Calculations on Rh at the La position in hexagonal lanthana with DD-RSH-CAM yield a distance from the Rh atom to its nearest neighbour, O (charge +6) of 1.84 Å, a displacement of the Rh atom from the lattice site (charge +6) of 0.55 Å, a distance from the Rh atom to its nearest neighbour, O (charge +5) of 1.86 Å, a displacement of the Rh atom from the lattice site (charge +5) of 0.50 Å, a distance from the Rh atom to its nearest neighbour, O (charge +2) of 1.87 Å and a displacement of the Rh atom from the lattice site (charge +2) of 0.27 Å. With hybrid DFT (HSE06), we obtain for Rh at the Ga position in indium gallium zinc oxide [R3m] a distance from the Rh atom to its nearest neighbour, O (charge -1) of 2.03 Å and a displacement of the Rh atom from the lattice site (charge -1) of 0.21 Å. With hybrid DFT (HSE06), we obtain for Rh at the Ti position in tetragonal perovskite BTO (remark: the perfect host is probably unstable at 0 K) a distance from the Rh atom to its nearest neighbour, O (charge -3) of 2.21 Å and a displacement of the Rh atom from the lattice site (charge -3) of 0.11 Å.